Compound, System, Functional, Remark, Total energy of the corresponding bulk phase relative to the bulk m-phase (P21/c) [meV per cation]
"freestanding (011)-oriented Hf0.5Zr0.5O2 thin film 8 cation layers thick, cut from the ferroelectric orthorhombic Pca2_1 phase", "polar axis c, Hf and Zr in alternate planes, with 2 × (F⁻ added on the positive face and O replaced by F on the negative face) per 37 Å² cell, faces named by its polarization as cut", r2SCAN+rVV10, not checked against measurements, 38.7
"t-HfO2 (100) slab in vacuum (P42/nmc, 8 cation layers)", "indexed with a = 3.6 Å, b = 3.6 Å, c = 5.2 Å, 1 × (3 O → 2 N) per face per 37 Å² cell", r2SCAN+rVV10, not checked against measurements, 127.8
free-standing (211) slab of antipolar orthorhombic (Pbca) ZrO2 with 2 cation layers, "hkl relative to a 10.1 Å × 5.3 Å × 5.1 Å cell, unpassivated", r2SCAN on r2SCAN+rVV10 geometries, not checked against measurements, 39.8